crystal; system; functional; remark; transition-state Co–O bond length for the bond being broken [Å]; ν_imag of the transition state (magnitude, slab frozen) [1/cm]; total net Bader charge of the adsorbed species in the TS geometry [e]; zero-point energy correction to the forward activation energy [eV]
reaction Co(acac)3* → Co(acac)2* + acac* on Si-terminated CoSi2(111) precovered with 2.0 acac per nm²; 1.49 nm² cell, acac: acetylacetonate; rev-vdW-DF2; "the surface itself rearranges; a lower path may have been missed; DFT didn't follow the whole path"; 1.93; 111; -0.41; -0.02